DFT results

At the r²SCAN+rVV10 level, HfZrTi2O8 [I-4] (remark: doubtful: it includes the strain energy of another functional's geometry) shows a ΔE_mix vs. I-42m HfZr3O8 and I-42m HfTi3O8 of -50.42 meV atom⁻¹.